Calculated properties

r²SCAN predicts that K5Na2O2F3 (I4/mmm) has a total magnetic moment per atom of 0.00 Bohr magnetons per atom. r2SCANh predicts that ordered Mg0.75Zn0.25O (C2/m) has a total magnetic moment per atom of 0.00 Bohr magnetons per atom. r²SCAN predicts that Co4Pd3Pt (R-3m) has a total magnetic moment per atom of 1.12 Bohr magnetons per atom. r2SCAN+U+rVV10 predicts that Pb3FeAs8O24 (P2/m) (remark: the magnetic order is undecided) has a total magnetic moment per atom of 0.11 Bohr magnetons per atom. PBE predicts that CsRbSe (P4/nmm) has a total magnetic moment per atom of 0.00 Bohr magnetons per atom. PBE predicts that Tb2PdCd (Fm-3m) (remark: 4f moments left out) has a total magnetic moment per atom of 0.00 Bohr magnetons per atom. r2SCAN+rVV10 gives Ta4SiTe4 (I4/mmm) a total magnetic moment per atom of 0.00 Bohr magnetons per atom. r²SCAN predicts that ErCl3 (Cmcm) (remark: 4f moments left out) has a total magnetic moment per atom of 0.00 Bohr magnetons per atom. r2SCAN+rVV10 predicts that RuSi4P4 (P1) has a total magnetic moment per atom of 0.00 Bohr magnetons per atom. r²SCAN predicts that ScZrSi2 (P21/m) has a total magnetic moment per atom of 0.00 Bohr magnetons per atom. r²SCAN predicts that Ba2AuAs (Fm-3m) has a total magnetic moment per atom of 0.00 Bohr magnetons per atom. HSEsol gives spinel MgAl2S4 a total magnetic moment per atom of 0.00 Bohr magnetons per atom. PBE gives double half-Heusler Ti2FeNiSb2 (I-42d) a total magnetic moment per atom of 0.00 Bohr magnetons per atom. r²SCAN gives U7B2C7 (Cmmm) (remark: the magnetic order is undecided) a total magnetic moment per atom of 0.00 Bohr magnetons per atom. PBE predicts that Li2BaSi2 (I4/mmm) has a total magnetic moment per atom of 0.00 Bohr magnetons per atom. PBE gives cubic K2SiF6 (Fm-3m) a total magnetic moment per atom of 0.00 Bohr magnetons per atom.